O-vacancy defect in a-InGaZnO4 cooled at 270 K ps⁻¹, 168-atom sample no. 1, Fermi level at the conduction band minimum, against ½O2; r²SCAN (remark: a learned potential made the glass; not checked against measurements; corrected for the glass's own relaxation); formation energy E^f[X^q] of the lowest-energy site, q = +2: 2.05 eV